Calculated properties

When an Ir atom occupying an Al lattice site (Ir<sub>Al</sub>) in NiAs-type AlP (6.25% Ir-doped) is calculated with r²SCAN, the average DOS within approximately ±0.4 eV of the Fermi level is 0.111 states/eV per atom.
We ran optB88-vdW on a Pt atom occupying a Si lattice site (Pt<sub>Si</sub>) in CsCl-type RuSi (Pm-3m, no. 221) (on 1 of 16 sublattice sites) and found that its average DOS within approximately ±0.4 eV of the Fermi level is 0.268 states/eV per atom.